DFT results

| Formula | Space group | Case | observed | Theory | Remark | Result |
|---|---|---|---|---|---|---|
| rhombohedral bismuth triiodide | #148 | - | a = 7.5, c = 20.65 Å (DO5), density = 5.778 g/cm³ (293 K) | PBE+D3(BJ) | - | cell length a 7.525 Å; unit-cell parameter c 20.64 Å; ρ_calc 5.806 g cm⁻³; average nearest-neighbor distance 3.089 Å; average distance between Bi and its 6 nearest neighbours 3.096 Å |
| Y2Sc3N5 | C2/m | neutral Y-on-Sc antisite (site 1 of 2), 30-atom cell, from the pure elements | - | GGA-PBE | doubtful: it includes the strain energy of another functional's geometry | formation enthalpy 0.83 eV |